ωB97X-D3(BJ) gives gaseous ZrCl4(CO) (name: carbonyltetrachlorozirconium) a widest Cl–Zr–Cl angle of 116 °.